DFT results

| Crystal | Space group | System | Theory | Remark | Result |
|---|---|---|---|---|---|
| CrTeSe4 | P2/m | - | LDA | - | DOS within ~0.4 eV of EF 0.363 states/eV per atom; spin polarisation in the vicinity of the Fermi level 55.21 %; maximum spin magnetic moment on a single atom 2.370 μB |
| Zr5ScNbRh5 | P1 | far pair | PBEsol | - | DOS within ~0.4 eV of EF 0.716 states/eV per atom; defect–defect interaction energy (negative if attractive) -0.113 eV |
| NbMoSeTe3 | P3m1 | neutral Mo-on-Se antisite, 24-atom cell | BEEF-vdW | - | DOS within ~0.4 eV of EF 0.255 states/eV per atom; total magnetization of the cell 0.001 μB; maximum spin magnetic moment on a single atom 0.000 μB |
| Al4PdIr3La2 | P-4m2 | cadmium-on-palladium substitution, 1 in 4 | PBEsol | - | DOS within ~0.4 eV of EF 0.674 states/eV per atom |
| Al2Ga2N3P | R3m | - | LDA | - | DOS within ~0.4 eV of EF 0.103 states/eV per atom |
| VMo3Se7Te | P3m1 | arsenic-on-selenium substitution (site 4 of 7), 1 in 21 | HSE06+D3(BJ) | - | DOS within ~0.4 eV of EF 0.115 states/eV per atom; spin polarisation in the vicinity of the Fermi level 12.71 %; total magnetization of the cell 2.58 μB; maximum spin magnetic moment on a single atom 1.094 μB |
| body-centered cubic gold | - | - | r2SCAN+SOC | - | DOS within ~0.4 eV of EF 0.273 states/eV per atom |
| Zr6BI12 | R-3 | lead-on-zirconium substitution, 1 in 12 | r2SCAN | doubtful: the average over energy may be far from the value at the Fermi level itself, and can even change the other way | DOS within ~0.4 eV of EF 0.100 states/eV per atom |
| AlZn4Au3Sr2 | C222 | lithium-on-zinc substitution (site 2 of 3), 1 in 12 | r2SCAN | - | DOS within ~0.4 eV of EF 0.409 states/eV per atom |
| Mo3TaSe7Te | P1 | phosphorus-on-selenium substitution (site 1 of 7), 1 in 14 | r2SCAN+D3(BJ) | - | DOS within ~0.4 eV of EF 0.376 states/eV per atom |
| Au2Rh7La3 | C2/m | - | PBEsol | - | DOS within ~0.4 eV of EF 0.794 states/eV per atom |
| AuPd2Sc5 | I4/mcm | hafnium-on-scandium substitution (12-fold site), 1 in 20 | r2SCAN-L | - | DOS within ~0.4 eV of EF 1.146 states/eV per atom |